Calculated properties

Crystal  Symmetry  Theory  Result
IrZnRa2O6  Fm-3m, no. 225  r2SCAN + SOC  Ir orbital moment for magnetization along the c axis -0.009 Bohr magnetons; O orbital moment for magnetization along the c axis 0.013 Bohr magnetons; orbital contribution to the Ir magnetic moment with spins oriented along the a axis -0.004 Bohr magnetons; orbital contribution to the O magnetic moment with spins oriented along the a axis 0.012 Bohr magnetons
MnRh2Si  P4/mmm, no. 123  r2SCAN + SOC  Mn orbital moment for magnetization along the c axis 0.013 Bohr magnetons; orbital contribution to the Mn magnetic moment with spins oriented along the a axis 0.016 Bohr magnetons
Zr4CrBi2  I4/mcm  r2SCAN + SOC  Zr orbital moment for magnetization along the c axis -0.014 Bohr magnetons; Bi orbital moment for magnetization along the c axis 0.010 Bohr magnetons; orbital contribution to the Zr magnetic moment with spins oriented along the a axis -0.016 Bohr magnetons; orbital contribution to the Bi magnetic moment with spins oriented along the a axis 0.010 Bohr magnetons
VSeI  I-4m2, no. 119  r2SCAN + SOC  V orbital moment for magnetization along the c axis 0.003 Bohr magnetons; Se orbital moment for magnetization along the c axis 0.008 Bohr magnetons; I orbital moment for magnetization along the c axis 0.010 Bohr magnetons; orbital contribution to the Se magnetic moment with spins oriented along the a axis 0.009 Bohr magnetons
MgVNi2  P4/mmm  r2SCAN + SOC  V orbital moment for magnetization along the c axis 0.003 Bohr magnetons
NaMnC2O6  P-1, no. 2  r2SCAN + SOC  m_orb(Mn) for M ∥ [1 0.03 −0.51] -0.003 Bohr magnetons
IrNi3  Pmm2, no. 25  r2SCAN + SOC  Ir orbital moment for magnetization along the c axis 0.113 Bohr magnetons; orbital magnetic moment of iridium with spins along the b axis 0.080 Bohr magnetons
TiMoCo6  Pmm2  r2SCAN + SOC  orbital contribution to the Mo magnetic moment with spins oriented along the a axis 0.002 Bohr magnetons; orbital magnetic moment of molybdenum with spins along the b axis 0.002 Bohr magnetons
Co2HfY2  Immm, no. 71  r2SCAN + SOC  m_orb(Y) for M ∥ [1 0 0.01] -0.007 Bohr magnetons; m_orb(Co) for M ∥ [1 0 0.01] 0.045 Bohr magnetons
Co3HfSc2  P-3m1, no. 164  r2SCAN + SOC  Hf orbital moment for magnetization along the c axis -0.001 Bohr magnetons
Fe7Mn2  P-3m1, no. 164  r2SCAN + SOC  Mn orbital moment for magnetization along the c axis -0.003 Bohr magnetons; orbital contribution to the Mn magnetic moment with spins oriented along the a axis -0.002 Bohr magnetons
MnCa3Sr4O8  R-3m, no. 166  r2SCAN + SOC  orbital contribution to the Mn magnetic moment with spins oriented along the a axis 0.002 Bohr magnetons; m_orb(Mn) for M ∥ [0.50 1 −0.34] 0.003 Bohr magnetons
Zn2Mn6CN  P4/mmm, no. 123  r2SCAN + SOC  Zn orbital moment for magnetization along the c axis -0.002 Bohr magnetons; orbital contribution to the Zn magnetic moment with spins oriented along the a axis -0.001 Bohr magnetons
V2FeAg2RbO8  P-3, no. 147  r2SCAN + SOC  m_orb(Fe) for M ∥ [0.03 0.02 1] 0.013 Bohr magnetons; m_orb(Fe) for M ∥ [1 0 −0.01] 0.016 Bohr magnetons
Sc2ZrCo2  P4/mbm  r2SCAN + SOC  Sc orbital moment for magnetization along [1 −1 0] -0.005 Bohr magnetons
Cr2Pd9In  P4/mmm  r2SCAN + SOC  Cr orbital moment for magnetization along the c axis 0.017 Bohr magnetons; orbital contribution to the Cr magnetic moment with spins oriented along the a axis 0.016 Bohr magnetons